When a hydroxyl's O at interstitial H (charge +1) in amorphous In-Ga oxide (In:Ga = 1:1) is calculated with LAK with a full core hole on r2SCAN geometries (remark: such values missed their lab check; a learned potential made the glass; some sites include a lasting rearrangement of the glass), the shift of the centroid of the O K-edge absorption (relative to the same atom without the defect, mean over the 3 sites where it's bonded to 3 In) is 0.95 eV and the O K-edge XAS center-of-mass shift vs. the same atom with no defect (avg. of the 4 sites with 1 O–In and 1 O–Ga bonds) is 1.21 eV.